Calculated properties

an orthorhombic (Pca2_1) HfO<sub>2</sub>(001) ferroelectric capacitor with W(110) electrodes at zero bias (8 cation planes thick, bcc W strained to fit the film, abrupt single-domain model, polarization counted from cubic fluorite, with 1/2 O added for each outermost cation at its top interface, at the top electrode) was studied in LDA on r2SCAN+rVV10 geometries (remark: the same calculation in r2SCAN+rVV10 missed its lab check; includes any change in the interface's bonding), where its change in the interfacial barrier E<sub>C</sub> − E<sub>F</sub> on ferroelectric switching (P away from minus toward the electrode) equals -0.14 eV.
Within PBEsol on r2SCAN+rVV10 geometries, a shorted capacitor of polar (Pca21) Hf0.5Zr0.5O2 (111) between Ir(111) electrodes (6 cation planes thick, ordered alloy, fcc Ir strained to fit the film, abrupt single-domain model, polarization counted from cubic fluorite, with 1 O removed for each outermost cation at its top interface, at the bottom electrode) (remark: the same calculation in r2SCAN+rVV10 missed its lab check; includes any change in the interface's bonding) is found to have a change in the interfacial barrier E<sub>C</sub> − E<sub>F</sub> on ferroelectric switching (P away from minus toward the electrode) of -0.17 eV.
a zero-bias junction of w-Ga<sub>0.67</sub>Sc<sub>0.33</sub>N(0001) with Al-terminated RhAl(001) on both sides (8 cation planes thick, ordered alloy with zigzag chains of the rarer cation, CsCl-type RhAl strained to fit the film, abrupt single-domain model) was studied in spin-polarized r2SCAN+rVV10 on geometries relaxed without spin (remark: the same calculation in r2SCAN+rVV10 missed its lab check; includes any change in the interface's bonding), where its change in the interfacial barrier E<sub>C</sub> − E<sub>F</sub> on ferroelectric switching (P away from minus toward the electrode) equals -1.21 eV.
a wurtzite Al<sub>0.67</sub>Sc<sub>0.33</sub>N(0001) film sandwiched between two Mo(110) electrodes under short-circuit boundary conditions (8 cation planes thick, ordered alloy with zigzag chains of the rarer cation, bcc Mo strained to fit the film, single domain, with Si in place of all the outermost cations at its top interface, at the top electrode) was studied in r2SCAN+rVV10 (remark: this method missed its lab check; an interface reacted; includes any change in the interface's bonding), where its change in the interfacial barrier E<sub>C</sub> − E<sub>F</sub> on ferroelectric switching (P away from minus toward the electrode) equals -1.22 eV and its λ<sub>eff</sub> equals -0.048 Å.
an orthorhombic (Pca2_1) Hf<sub>0.5</sub>Zr<sub>0.5</sub>O<sub>2</sub>(001) ferroelectric capacitor with W(110) electrodes at zero bias (8 cation planes thick, ordered alloy, bcc W strained to fit the film, abrupt single-domain model, polarization counted from cubic fluorite, with 1 O removed for each outermost cation at its top interface, at the bottom electrode) was studied in LDA on r2SCAN+rVV10 geometries (remark: the same calculation in r2SCAN+rVV10 missed its lab check; includes any change in the interface's bonding), where its change in the interfacial barrier E<sub>C</sub> − E<sub>F</sub> on ferroelectric switching (P away from minus toward the electrode) equals -0.63 eV.
the TiN/o-Hf<sub>0.5</sub>Zr<sub>0.5</sub>O<sub>2</sub>/TiN stack in short circuit ((001)-oriented Pca2_1 film, Ti-terminated (111) electrodes) (8 cation planes thick, ordered alloy, rock-salt TiN strained to fit the film, abrupt single-domain model, polarization counted from cubic fluorite, with Zr in place of all the outermost cations at its top interface, at the top electrode) was studied in spin-polarized r2SCAN+rVV10 on geometries relaxed without spin (remark: the same calculation in r2SCAN+rVV10 missed its lab check; electrons in the film probably pin an interface's barrier; includes any change in the interface's bonding), where its change in the interfacial barrier E<sub>C</sub> − E<sub>F</sub> on ferroelectric switching (P away from minus toward the electrode) equals 0.59 eV.
a shorted capacitor of wurtzite AlN (0001) between Ti-ended TiN(111) electrodes (8 cation planes thick, rock-salt TiN strained to fit the film, abrupt single-domain model, with 1/3 N removed for each outermost cation at its top interface, at the bottom electrode) was studied in r2SCAN+rVV10 (remark: this method missed its lab check; sensitive to spin; includes any change in the interface's bonding), where its change in the interfacial barrier E<sub>C</sub> − E<sub>F</sub> on ferroelectric switching (P away from minus toward the electrode) equals -0.36 eV and its λ<sub>eff</sub> equals -0.012 Å.
a short-circuited Ir(001)/PbZr<sub>0.5</sub>Ti<sub>0.5</sub>O<sub>3</sub>(001)/Ir(001) capacitor with a tetragonal P4mm film (16 cation planes thick, ending in (Zr,Ti)O2 below and PbO above, ordered alloy, fcc Ir strained to fit the film, abrupt single-domain model, at the top electrode) was studied in TASK on r2SCAN+rVV10 geometries (remark: the same calculation in r2SCAN+rVV10 missed its lab check; a band edge is near the Fermi level in r2SCAN+rVV10, so carriers may spill into the film; includes any change in the interface's bonding), where its change in the interfacial barrier E<sub>C</sub> − E<sub>F</sub> on ferroelectric switching (P away from minus toward the electrode) equals 0.08 eV.